MnWO4 (P2/c): calculated and measured properties

Density: calculated: r2SCAN+U+rVV10 7.31 g/cm³; HSE06 7.23 g/cm³; r2SCAN+U 7.22 g/cm³; PBE 7.2 g/cm³; r2SCAN+rVV10 7.44 g/cm³; r2SCAN 7.35 g/cm³; PBEsol 7.465 g/cm³ | experiment: 7.15 g/cm³ (huebnerite); 7.1 g/cm³ (huebnerite); 7.12 g/cm³ (huebnerite, specific gravity)
Highest zone-center phonon (calculated without LO-TO splitting): calculated: MS2 823 cm⁻¹; PBE 789 cm⁻¹; r2SCAN+U 872 cm⁻¹; PBE0 906 cm⁻¹; revPBE 797 cm⁻¹; LDA 768 cm⁻¹; vdW-DF3-opt2 782 cm⁻¹; PBEsol 779 cm⁻¹; vdW-DF2 764 cm⁻¹; HSE06 903 cm⁻¹; r2SCAN 843 cm⁻¹; vdW-DF-cx 788 cm⁻¹; revTPSS 795 cm⁻¹; r2SCAN0 930 cm⁻¹ | experiment: 885 cm⁻¹ (wolframite, highest Raman-active mode (Ag); infrared modes not listed, Raman spectroscopy)
Static dielectric constant: calculated: r2SCAN, with HSE06's ε∞ 15.5; HSE06 15.6; LDA 25.8; revPBE 21; r2SCAN+U+rVV10, with HSE06's ε∞ 14.8; PBE 20.6; RPBE 21.2; BLYP 21.2; r2SCAN+rVV10, with HSE06's ε∞ 15.2; PBEsol 21.5; r2SCAN+U, with HSE06's ε∞ 15.1; r2SCAN+U and HSE06 15.1; PBE0 15.6; B3LYP 16.4 | experiment: 16.5 (298 K, component eps33, 5-500 kHz); 19.3 (298 K, component eps11, 5-500 kHz)